Within DFT-r2SCAN, an H atom (neighbours Ga at 1.64 Å (which has 4 O), In at 2.14 Å (5 O); nearest O at 2.49 and 2.56 Å) at an O vacancy with one H 3.2 Å away (charge 0; as H on metal; the missing O was bonded to 1 In and 2 Ga; the metals nearest to the vacant site are In at 1.6 Å, Ga at 2.0 Å, Ga at 2.7 Å, Ga at 3.5 Å and In at 3.7 Å) in amorphous indium-gallium oxide (1:1 In:Ga) (remark: a learned potential made the glass; this form is never the stable one in HSE06) is found to have a net s spin on the atom (in its PAW sphere) of 0.004 electrons.

Cl on O's site next to Ga on Zr's site in monoclinic ZrO2 [P21/c] (charge -1, spin 1/2, on the O site with 3 Zr at a mean 2.09 Å, about C1 symmetry, nucleus: Zr with 6 O at 2.12 to 2.29 Å and 1 Cl at 2.51 Å, with the most spin) was studied in DFT-HSE06 (remark: hardly checked against measurements for such a metal; this charge is never the stable one; much of the isotropic part may be the PAW potential's error; the isotropic part is numerically unsure by about 3 MHz; the orbital term is left out, and may be large; the isotropic part lacks core polarization), where its isotropic ⁹¹Zr hyperfine coupling a equals 59.3 MHz.

Within DFT-PBEsol, the band of the O-H stretch of weakly hydrogen-bonded OH bonded to Si (the lower in wavenumber of 2 such; 2 modes per cell) at the reacting site before the step O-H* + HfI4 → O-HfI3* + HI on hydroxylated α-cristobalite SiO<sub>2</sub>(101) (single silanols, 4.9 OH/nm²) (cell area 1.6 nm²) is found to have a mean length of the stretching bonds of 0.985 Å.

A Cr interstitial (Cr<sub>i</sub>) in 4H-SiC (4H, charge state +1, 1 unpaired electron(s), free-carrier–phonon scattering omitted, defect density 1e20 cm⁻³, orientationally averaged) was studied in PBEsol (partly with r²SCAN force constants) + T-matrix and Boltzmann transport (remark: the same calculation in r2SCAN missed its lab check on dopants that give free carriers; the defect's scattering is probably a little low; leaves out scattering by the defect's spin or reorientation), where its reduction of the lattice thermal conductivity at 300 K equals 49 % and its added thermal resistivity at 300 K equals 2.2 m K/kW.

An In atom (bonded to 5 O; 3.19 Å from the defect) at interstitial H (charge -1; as a hydroxyl; nearest metals Ga at 2.3 Å, Zn at 2.6 Å, In at 2.7 Å, Ga at 2.7 Å and Ga at 3.0 Å) in In-Ga-Zn oxide (amorphous, 3:2:1 metal atomic ratio) was studied in DFT-r2SCAN (remark: such values missed their lab check, which had only other elements; a learned potential made the glass; it may ionize in a larger cell; metals trap two of the electrons, and in HSE06 such forms are almost never as stable as charge +1), where its quadrupole coupling C_Q of ¹¹⁵In equals -131 MHz and its field-gradient asymmetry η equals 0.76.

Within DFT-HSE06, the P-Fe pair (P<sub>N</sub>–Fe<sub>Ga</sub>) in wurtzite GaN [P6<sub>3</sub>mc] (charge 0, spin 5/2, about C3v symmetry, nucleus: Ga with 4 N at 1.94 to 1.96 Å, 4.8 Å from the atom with the most spin) (remark: the isotropic part lacks core polarization) is found to have a principal ⁶⁹Ga hyperfine value (smallest in size) of 1.98 MHz, a principal ⁶⁹Ga hyperfine value (middle in size) of 1.98 MHz and a principal ⁶⁹Ga hyperfine value (largest in size) of 3.31 MHz.

Interstitial W in alpha-Al2O3 [R-3c] (net spin 2 μB at charge +2 and 1 μB at charge +1) was studied in r²SCAN + one-dimensional multiphonon theory with HSE06 coupling (remark: from an extrapolated curve; other routes probably dominate; depends on where the coupling is taken; such values missed their lab check badly, and real capture can be far faster), where its direct multiphonon capture cross-section at 300 K (electron capture at charge +2) equals 9.8e-18 cm².

Within ωB97M-V//ωB97X-D3(BJ), the gas-phase dissociative electron attachment e⁻ + Cu(acac)(py) → Cu(acac)⁻ + pyridine (acac: acetylacetonato, py: pyridine) (remark: not checked against measurements) is found to have a thermochemical threshold energy at 0 K of 1.01 eV.

A surface In atom (bonded to 5 O, and to N of the adsorbate; 1.1 Å below the adsorbate-free surface's top heavy atom) beside the adsorbed product of the step O-Sn(NMe2)3* + H2O → O-Sn(NMe2)2(OH)* + HNMe2 (earlier: Sn(NMe2)4 binds at O-H and loses NMe2 as HNMe2) on hydroxylated bixbyite In2O3(111), with 3.4 bridging OH per nm² (coverage 0.56 per nm²) was studied in PBEsol ΔSCF on r²SCAN+rVV10 geometries (remark: its lab check passed, but had no case like this; the product may have lower forms), where its core-level In 3d5/2 binding-energy shift (relative to the substrate's own line) equals 0.08 eV.

Within r²SCAN on HSE06 geometries, the F-F pair (F<sub>O</sub>–F<sub>O</sub>) in α-quartz GeO<sub>2</sub> (charge +1, spin 1/2, about C1 symmetry, nucleus: F with 1 Ge at 1.72 Å, part of the defect, 3.2 Å from the atom with the most spin) (remark: this charge is never the stable one; in a test radical the isotropic part was over 25% off the all-electron value) is found to have an isotropic ¹⁹F hyperfine coupling a of 4.68 MHz and an axial ¹⁹F hyperfine coupling b (A∥ = a + 2b) of 1.47 MHz.

Bi on Zn's site in MgZn3Se4 [P-43m] (an ordered alloy) was studied in DD-RSH-CAM, where its distance from the Bi atom to its nearest neighbour, Se (charge -1) equals 2.78 Å and its displacement of the Bi atom from the lattice site (charge -1) equals 0.83 Å.

gaseous TeCl(NHtBu) (name: (tert-butylamido)chlorotellurium) was studied in CCSD(T)//ωB97X-D3(BJ) (remark: not checked against measurements), where its vertical ionization energy equals 8.23 eV, its vertical electron affinity equals 0.09 eV, its adiabatic electron affinity equals 1.44 eV and its anion vertical detachment energy equals 2.84 eV.

the gas-phase dissociative electron attachment e⁻ + 4-MeOC6H4NH2 → C7H8NO⁻ (SMILES COc1ccc([NH])cc1) + H (parent molecule: 4-methoxyaniline) was studied in CCSD(T)//ωB97X-D3(BJ) (remark: not checked against measurements), where its thermochemical threshold energy at 0 K equals 2.32 eV.

Within a collision-limit estimate on r²SCAN-D4//PBE0-D3(BJ), the gas-phase reaction Mo(CO)5(NMe3) → Mo(CO)4(NMe3) + CO (remark: not checked against measurements) is found to have a log10 of an upper bound on the high-pressure rate constant in s⁻¹ (200 °C) of 0.7.

I_Se-doped wurtzite CdSe (P63mc, 6.25% of Se sites, 1.1×10²¹ cm⁻³) (periodic dopant array, charge state q = 0, cell fixed to the undoped r2SCAN+rVV10 lattice, no SOC) was studied in TASK on r²SCAN geometries (remark: the same calculation in HSE06 missed its lab check), where its Fermi level above the valence band edge equals 3.346 eV, its rise of the absorption edge equals 1.316 eV, its optical effective mass of the electrons equals 0.475 m_e and its unscreened plasma energy equals 1.79 eV.

the reaction SiH4* → SiH3* + H* on Si-terminated CoSi2(111) precovered with 2.7 (Cp) per nm² (1.49 nm² cell) was studied in harmonic transition-state theory on RPBE//rev-vdW-DF2 (remark: the barrier may be too high, as the path starts above the reactants' lowest state; the layer rearranges into a higher form than its reference, and a lower one may exist; the search may have missed a lower arrangement of the layer; the saddle is mainly another motion than the bond's breaking), where its log10 of the backward rate constant in s⁻¹ (300 °C, per site at unit coverages) equals 4.4 and its log10 of the reaction probability per collision from the gas (300 °C, if the layer doesn't block it) equals -9.1.